{"compound": "GaSb", "space_group": "#216", "system": "substitutional O on the Sb site at the Ga-core 90° Shockley partial, Burgers vector 1/6⟨112⟩, line along ⟨110⟩, glide plane (111), core structure: glide set, with the double-period reconstruction, one defect per 17.3 Å of line", "method": "DFT (r2SCAN)", "remark": "this method missed its lab check in Si; includes the potential of a charged line, which depends on the cell", "defect–dislocation binding energy at EF = EV + 0.07 eV, positive for attraction [eV]": 1.10, "defect–dislocation binding energy at EF = EV + 0.37 eV, positive for attraction [eV]": 1.02}
{"compound": "pristine copper (111) surface", "system": "one impact of a neutral 50 eV Ar atom, polar angle of incidence 30°, impact parameters of 0.44 Å and 1.77 Å with respect to two first-layer Cu atoms, surface temperature 0 K, evaluated when the force on the projectile peaks", "method": "r2SCAN+rVV10 on r2SCAN geometries", "remark": "not checked against measurements; one trajectory, not a mean", "potential energy relative to the slab at rest and the projectile at infinity [eV]": 27.40}
{"compound": "bare anatase TiO2(101)", "system": "reaction AlCl3 → AlCl2* + Cl* (dissociative adsorption), 1.16 nm² cell", "method": "r2SCAN+rVV10", "E_HOMO − E_vac of the slab before the reaction step [eV]": -7.86, "energy of the slab's lowest unoccupied state relative to the vacuum level before reaction [eV]": -4.97, "outward dipole moment change of the cell, from the pre-step surface to the adsorbed products [e Å]": -0.56}
{"compound": "rhombohedral LaAlO3", "space_group": "R-3c", "system": "interstitial H next to interstitial H, charge +2", "method": "DFT (r2SCAN)", "remark": "such values missed their lab check, which had only other elements", "La 3d ΔBE (initial state, defective minus perfect crystal, 2-atom average at 2.2 Å from the defect center) [eV]": 0.11, "Al 2p ΔBE (initial state, defective minus perfect crystal, 2-atom average at 2.7 Å from the defect center) [eV]": 0.46, "Al 2p ΔBE (initial state, defective minus perfect crystal, 2-atom average at 2.8 Å from the defect center) [eV]": 0.48}
{"compound": "clean (110) surface of InP", "system": "reaction AlMe3 → AlMe2* + Me* (dissociative adsorption), 1.47 nm² simulation cell", "method": "r2SCAN+rVV10", "ZPE correction to the activation barrier, relative to the adsorbed state [eV]": -0.01, "ZPE(TS) − ZPE(separated reactants) [eV]": 0.06, "ΔE_ZPE of adsorption, prior to reaction [eV]": 0.08, "zero-point energy correction to the reaction energy from the separated reactants to the product [eV]": 0.06}
{"compound": "the reaction HfCp2Cl2* → HfCp2Cl* + Cl* on Hf/N-terminated HfN(100)", "method": "rev-vdW-DF2", "remark": "this method puts whole depositions too far uphill", "ΔE_rxn (species adsorbed separately) [eV]": -1.07}
{"compound": "GaN", "system": "Ca-S pair (CaGa–SN), charge +1, spin 1/2, about Cs symmetry, nucleus: N with 4 Ga at 1.92 to 1.96 Å, 2.86 Å from the atom with the most spin, mean of 2 alike", "method": "hybrid DFT (HSE06)", "¹⁴N isotropic hyperfine coupling constant [MHz]": 4.25, "nitrogen-14 anisotropic hyperfine parameter (A∥ − a)/2 [MHz]": 3.36, "quadrupolar coupling constant CQ for nitrogen-14 [MHz]": 0.20, "η": 0.68, "spin density integrated over the atom's Voronoi cell [electrons]": 0.059, "local s-channel spin population (PAW-sphere projection) [electrons]": 0.002}
{"compound": "isolated Ru adatom on Pt(111) under 3% biaxial tensile strain", "method": "r2SCAN+rVV10", "remark": "not checked against measurements; the slab's magnetism may be an artefact", "lowest hopping diffusion barrier [eV]": 0.442, "activation energy for adatom exchange with a surface atom [eV]": 0.856}
{"compound": "gaseous nBuNH2", "system": "name: butylamine", "method": "binary-encounter-Bethe (BEB) theory on G0W0 levels//ωB97X-D3(BJ)", "remark": "not checked against measurements", "electron-impact TICS at 10 eV [Å²]": 0.0598, "electron-impact TICS at 12 eV [Å²]": 0.305, "electron-impact TICS at 15 eV [Å²]": 1.63, "electron-impact TICS at 20 eV [Å²]": 4.83, "electron-impact TICS at 30 eV [Å²]": 9.66, "electron-impact TICS at 50 eV [Å²]": 13.6}
{"compound": "Si2N2O", "space_group": "Cmc21", "system": "interstitial Au, in the lowest form on its migration path", "method": "DFT-PBEsol", "remark": "not checked against measurements", "minimum eigenvalue of the elastic dipole tensor P(q = +1), electron chemical potential at the VBM (positive for a defect that expands the host) [eV]": -1.9, "middle of the three eigenvalues of the elastic dipole P, charge state q = +1, Fermi level pinned at the VBM, P > 0 for expansion [eV]": -0.9, "P_max(q = +1, EF = E_VBM), largest eigenvalue of the elastic dipole tensor (positive = expansion) [eV]": 0.4}
{"compound": "MgZnO2 (Pmc21) with Nb on 6.25% of the Zn sites (1.3×10²¹ cm⁻³)", "system": "ordered alloy, periodic array of neutral dopants, at the undoped r2SCAN lattice, no spin-orbit coupling", "method": "TASK on r2SCAN geometries", "remark": "the same calculation in HSE06 missed its lab check", "ΔEBM (pristine host, rigid-band model, equal electron density) [eV]": 1.032, "m*_opt (undoped host, rigid bands, same electron concentration) [m0]": 0.515, "unscreened free-carrier plasma energy from rigid filling of the undoped host's conduction bands to the same electron concentration [eV]": 1.88}
{"compound": "an N dangling bond (backed by two Si) with added H near the interface of Si3N4 on the polar faces of GaN", "system": "5.4 Å into the amorphous Si3N4 from interface 1, the Ga face, (0001), of GaN against Si3N4", "method": "hybrid DFT (HSE06)", "remark": "one site in one model; a lower structure may be missing; a form with H as a separate proton is probably lower; not checked against measurements", "binding energy of H referenced to interstitial H (1.8 Å into the amorphous Si3N4), Fermi energy at the VBM of GaN, positive = bound [eV]": -2.57}
{"compound": "Ti5Si3", "space_group": "#193", "system": "Nb diffusing by the vacancy mechanism, substitutional on the Ti site, paired with a Ti vacancy, chemical potentials limited by the elemental phases or spontaneous vacancy formation, competing compounds neglected", "method": "RPBE on r2SCAN geometries", "remark": "the same calculation in r2SCAN missed its lab check; diffusion in real samples may be far faster", "Q with thermal equilibrium vacancies (Ti-rich limit) [eV]": 5.49, "Q with thermal equilibrium vacancies (Si-rich limit) [eV]": 4.29}
{"compound": "reaction CH2CH(CH2)O* + O* → CH2CH(CH)O* + OH* on the Rh(100) surface", "method": "r2SCAN+rVV10//rev-vdW-DF2", "remark": "the same calculation in rev-vdW-DF2 missed its lab check", "Ea relative to separately adsorbed reactants [eV]": 1.20}
{"compound": "bare AlN (10-10) substrate", "system": "N atom (in C2H6N; bonded to H and 2 C, and to Al of the surface) of reacted Sn(NMe2)4 (split into C4H12N2Sn (on Al and N), C2H6N (on Al and N) and C2H6N (on Al)), at a coverage of 0.59/nm²", "method": "r2SCAN ΔSCF on r2SCAN+rVV10 geometries", "remark": "not checked against measurements; other products may be lower", "N 1s core-level shift (CLS) referenced to N with 2 C and one Sn as bonded neighbors in the isolated Sn(NMe2)4 molecule [eV]": 1.91, "initial-state N 1s CLS (ref.: N bonded to 2 C and Sn in gas-phase Sn(NMe2)4) [eV]": 2.63, "core-hole screening contribution to the nitrogen 1s shift relative to N bonded to 2 C and Sn in gaseous Sn(NMe2)4 [eV]": -0.72}
{"compound": "(101) surface of α-cristobalite SiO2 with 4.9 Q³ silanols/nm²", "system": "band of the Si-O stretch of OH bonded to Si (mixed with the bend of OH bonded to Si; motion of the slab's own bonds; the higher in wavenumber of 2 such; one mode per cell) at the reacting site before the step O-SiMe3* + ZrCp(NMe2)3 → O-Zr(C5H5)(NMe2)2* + SiMe3(NMe2) (earlier: SiMe3(NMe2) binds at O-H and loses NMe2 as HNMe2), slab model with a cell area of 1.6 nm²", "method": "DFT-PBEsol", "remark": "not checked against measurements", "per-cell infrared absorption intensity for light polarized normal to the surface [km/mol]": 0.0}